Computed values

With HISS, we obtain for self-trapped holes (a peroxide at charge +2) in amorphous InGaZnO4 (on atoms within a few Å of an O site at the top of the valence band, originally bonded to Zn at 1.97 Å, Ga at 1.99 Å, In at 2.13 Å, Zn at 2.16 Å) (remark: a learned potential made the glass; not checked against measurements, and a related check on crystals missed; one site in one model) a transition level below conduction band (+2/0) of 2.04 eV and a transition level above valence band (+2/0) of 1.45 eV.